Calculated properties

gaseous SbO2Br, name: bromodioxoantimony; binary-encounter-Bethe (BEB) theory on Hartree-Fock orbitals with an ωB97M-V threshold (remark: not checked against measurements); σ_ion (total, electron impact, 12 eV) 0.0571 Å²
a-InGaZnO (In:Ga:Zn = 4:1:1), O atom (bonded to 4 In; 3.16 Å from the defect) at an O vacancy holding one H (charge +1; as H on metal; the missing O was bonded to 3 In; nearest metals In at 2.1 Å, In at 2.2 Å, In at 2.2 Å, In at 3.0 Å and In at 3.5 Å); r²SCAN (remark: such values missed their lab check; a learned potential made the glass); ¹⁷O quadrupolar coupling constant C_Q 1.45 MHz; quadrupolar asymmetry parameter η_Q 0.66
Ti(OiPr)4 adsorbed on bare Pd(111), coverage 0.61 per nm², intact; rev-vdW-DF2; shortest O_ads–Pd_surf bond distance 2.27 Å
a-InZnO (In:Zn = 5:1), In atom (bonded to 5 O; 3.43 Å from the defect) at an O vacancy holding one H (charge -1; as H on metal; the missing O was bonded to 3 In; nearest metals In at 1.8 Å, In at 2.1 Å, In at 2.4 Å, In at 3.4 Å and In at 3.6 Å); r²SCAN (remark: not checked against measurements; a learned potential made the glass; it may ionize in a larger cell; metals trap two of the electrons, and in HSE06 such forms are almost never as stable as charge +1; without the cell's charged background, about 0.2 eV higher per unit of positive charge; with the core hole its sign may differ); initial-state contribution to the In 1s binding energy shift from the average over In atoms in the defect-free film -0.38 eV; initial-state In 1s core-level binding energy shift relative to the same atom in the defect-free structure -0.02 eV